DFT results

Compound & Space group & System & Theory & Remark & A$_{iso}$(¹⁷⁷Hf) [MHz] & Axial part (A∥ − A$_{iso}$)/2 of the ¹⁷⁷Hf hyperfine tensor [MHz] \\
\hline
monoclinic HfO$_{2}$ & P2$_{1}$/c & vacancy–W complex (V$_{O}$–W$_{Hf}$), charge -2, spin 1, on the O site with 3 Hf at a mean 2.08 Å, about C1 symmetry, nucleus: Hf with 6 O at 2.07 to 2.40 Å and 1 W at 2.77 Å, 2.77 Å from the atom with the most spin & r2SCAN on HSE06 geometries & hardly checked against measurements for such a metal; the ground state is unsure; the isotropic part lacks core polarization & -8.76 & 2.19 \\